Within r²SCAN, a N atom occupying an O lattice site (N_O) (site 2 of 2) in LaAuOS (P2_1) (1 out of 8) (remark: doubtful: the cells may differ in a second way, such as a distortion that only some of them made, so their differences needn't come from the stated change) is found to have a relative variation of the volume per atom of 1.071 %. Lu substituting for Hf in HfTiF6 (Fm-3m) (1 in 4) was studied in PBEsol (remark: doubtful), where its relative variation of the volume per atom equals 0.562 %.